First-principles data

Task: estimate the DFT (PBEsol) result for Cd₂Sn₂NAs₃ [C2].
Answer: lowest optical phonon frequency at Γ (imaginary shown as negative) 45.63 1/cm

Task: estimate the DFT (PBEsol) result for FrAgHgS₂ [I4̄m2] (remark: without LO-TO splitting).
Answer: highest Γ-point phonon frequency 244 1/cm

Task: estimate the AM05 result for Au₃GaAlSb₅ [R3m].
Answer: DOS within ~0.2 eV of EF 0.524 states/eV per atom

Task: estimate the DFT (PBEsol) result for In₂Al₂PAs₃ [P4̄m2].
Answer: formation energy per atom -0.31 eV atom⁻¹